GGA-PBE gives LiBaGaF$_{6}$ (lithium barium gallium fluoride) (P$\bar{3}$1c) a formation energy from the elements of -3.16 eV atom⁻¹.

GGA-PBEsol gives ordered Sn$_{0.5}$Ge$_{0.5}$Si$_{2}$N$_{4}$ (Pm) (remark: doubtful: it includes the strain energy of another functional's geometry) a formation energy from the elements of -0.77 eV atom⁻¹.

r²SCAN gives Nb2WVO8 (Cmm2) (remark: not the ground state) a formation energy from the elements of -2.62 eV atom⁻¹.

GGA-PBEsol gives Cr$_{3}$MoN$_{2}$ (chromium molybdenum nitride) (Imm2) (remark: doubtful: it includes the strain energy of another functional's geometry) a formation energy from the elements of -0.44 eV atom⁻¹.

PET-OMAD-S (machine-learned potential) gives Mg3Cu2P2S (P4/mmm) a formation energy from the elements of -0.59 eV atom⁻¹.

GGA-PBE gives an isolated sheet of PtSSe a formation energy from the elements of -0.36 eV atom⁻¹.

rev-vdW-DF2 predicts that ZrSi$_{5}$N$_{8}$ (I$\bar{4}$) has a formation energy from the elements of -1.10 eV atom⁻¹.

SevenNet-0 (machine-learned potential) predicts that LiAuO2 (C2/c) has a formation energy from the elements of -0.87 eV atom⁻¹.

GGA-PBE predicts that GeSi7 (P-43m) (remark: doubtful: it includes the strain energy of another functional's geometry) has a formation energy from the elements of 0.01 eV atom⁻¹.

SevenNet-0 (machine-learned potential) predicts that Ba2AlNbO6 (Fm-3m) has a formation energy from the elements of -2.92 eV atom⁻¹.

PET-OMAD-S (machine-learned potential) predicts that the Re-Pb compound Re$_{2}$Pb (I4/mmm) has a formation energy from the elements of 0.60 eV atom⁻¹.

GGA-PBE gives B1 SiC a formation energy from the elements of 0.47 eV atom⁻¹. When SiC (cubic, beta, F-43m) is measured, the formation enthalpy is -65.3 kJ/mol (298.15 K).